Computed values

Q: What does HSE give for a defect pair of a substitutional Ge dopant and a Cr interstitial in diamond cubic Si (charge +1, spin 5/2, about C2v symmetry, nucleus: Cr with 9 Si at 2.47 to 2.76 Å and 1 Ge at 2.78 Å, part of the defect and with the most spin) (remark: not checked against measurements)?
A: The quadrupole coupling eQVzz/h of ⁵³Cr is 0.43 MHz.

Task: estimate the HSE result for Cr on Ga's site in InGaZnO4 in P2/m (Ga and Zn ordered in rows, charge 0, spin 3/2, about Cs symmetry, nucleus: Cr with 5 O at 1.90 to 2.04 Å, part of the defect and with the most spin) (remark: not checked against measurements).
Answer: quadrupole coupling eQVzz/h of ⁵³Cr -17.8 MHz and field-gradient asymmetry η 0.06

Task: estimate the r2SCAN on HSE06 geometries result for Ga-site Cr in wurtzite GaN in No. 186 (charge 0, spin 3/2, about C1 symmetry, nucleus: Cr with 4 N at 1.95 to 1.99 Å, part of the defect and with the most spin) (remark: not checked against measurements).
Answer: quadrupole coupling eQVzz/h of ⁵³Cr -24.9 MHz

Q: What does PBEsol on HSE06 geometries give for Si-site Cr in β-Si3N4 in No. 176 (charge +1, spin 1/2, about Cs symmetry, nucleus: Cr with 4 N at 1.77 to 1.79 Å, part of the defect and with the most spin) (remark: not checked against measurements)?
A: The quadrupole coupling eQVzz/h of ⁵³Cr is 17.0 MHz.